Calculated properties

## monoclinic HfO2 [P21/c], Ca on Hf's site next to Nb on Hf's site, charge 0, spin 1/2, about C1 symmetry, nucleus: Nb with 7 O at 1.86 to 2.32 Å, part of the defect, 3.73 Å from the atom with the most spin
PBEsol on HSE06 geometries results
remark: this charge is never the stable one
net spin within the atom's Voronoi cell: -0.002 electrons

## 4H-silicon carbide [P6_3mc, hexagonal], Mo-on-Si substitution, 4H polytype, charge -1, spin 3/2, on the quasi-cubic site of Si, about Cs symmetry, nucleus: Si with 4 C at 1.85 to 1.89 Å, 3.11 Å from the atom with the most spin, mean of 2 alike
r2SCAN on HSE06 geometries results
net spin within the atom's Voronoi cell: 0.032 electrons

## diamond cubic Si [Fd-3m], Ga on Si's site next to interstitial Ni, charge 0, spin 1/2, about Cs symmetry, nucleus: Si with 4 Si at 2.34 to 2.36 Å, 4.51 Å from the atom with the most spin, mean of 2 alike
r2SCAN on HSE06 geometries results
net spin within the atom's Voronoi cell: 0.022 electrons

## β-Si3N4 [P63/m], Ge on Si's site next to Hf on Si's site, charge -1, spin 1/2, about C1 symmetry, nucleus: Hf with 5 N at 2.00 to 2.66 Å, part of the defect and with the most spin
PBEsol on HSE06 geometries results
remark: this charge is never the stable one
net spin within the atom's Voronoi cell: 0.338 electrons

## hexagonal lanthanum oxide [P-3m1, trigonal], vacancy-Hf pair (v(O)–Hf(La)), charge -3, spin 1, on the O site with 4 La at a mean 2.39 Å, about Cs symmetry, nucleus: La with 7 O at 2.39 to 2.82 Å, 6.58 Å from the atom with the most spin
r2SCAN on HSE06 geometries results
remark: the ground state is unsure
net spin within the atom's Voronoi cell: -0.010 electrons